Calculated properties

Ca1 Cr1 F6 In1 (P321); PBE+U; total magnetic moment per atom 0.33 μB per atom
N8 Si3 Zr3 (R3), +1.6% uniaxial deformation along [0001]; SevenNet-l3i5 (machine-learned potential); strain energy per atom 2.761 meV/atom; tension-positive uniaxial stress 4.603 GPa